Calculated properties

CH2NC* → CHNC* + H* on Ru(0001) by rev-vdW-DF2 => TS C···H distance (bond cleavage) 1.57 angstrom, TS imaginary mode frequency with a frozen slab (absolute value) 800 cm⁻¹, net Bader charge of the adsorbate at the transition state -0.82 e, zero-point vibrational energy correction to the forward reaction barrier -0.17 eV